Calculated properties

formula, system, method, remark, combined contribution of all aluminum atoms to the net spin magnetisation [electrons], combined contribution of all oxygen atoms to the net spin magnetisation [electrons], combined contribution of all silicon atoms to the net spin magnetisation [electrons]
theta-alumina, "nearest-neighbor Si_Al–Si_Al pair, q = -1, S = 1/2, at the Al site with 4 O neighbors (avg. 1.77 Å) and the Al site with 6 O neighbors (avg. 1.93 Å), approximately Cs symmetry", DD-PBE0 on HSE06 geometries, this charge is never the stable one, 0.34, 0.37, 0.29